Simulation summary

At the r2SCAN level, InGa5 [Immm] shows an absorptive part of the interband relative permittivity at 3 eV of 9.3 and an absorptive part of the interband relative permittivity at 5 eV of 1.8.